Formula & Symmetry & Case & Theory & Result \\
\hline
Ti3WIn2 & P4/mmm & - & DFT-LDA & DOS near E$_{F}$ (about ±0.2 eV) 0.655 states/eV per atom \\
CaPd$_{2}$P$_{2}$ (calcium palladium phosphide) & No. 123 & - & DFT-LDA & DOS near E$_{F}$ (about ±0.2 eV) 0.343 states/eV per atom \\
Cu$_{2}$CdVS$_{2}$Se$_{2}$ & No. 42 & on the lattice of Cu2CdSnS2Se2 & DFT-LDA & DOS near E$_{F}$ (about ±0.2 eV) 0.419 states/eV per atom; degree of spin polarisation around E$_{F}$ 98.53 %; largest on-site spin moment 1.092 μB \\
Y-Sc-Zn compound YSc$_{3}$Zn$_{4}$ & No. 123 & - & r²SCAN+rVV10 & DOS near E$_{F}$ (about ±0.2 eV) 0.827 states/eV per atom \\